Calculations on HfNbC2 (#123) with PBE+rVV10L yield a cell volume per atom of 12 A^3/atom.

Calculations on PrTiO3 (#167) (-2% biaxial strain parallel to (0001)) with GGA-PBE yield a cell volume per atom of 12 A^3/atom.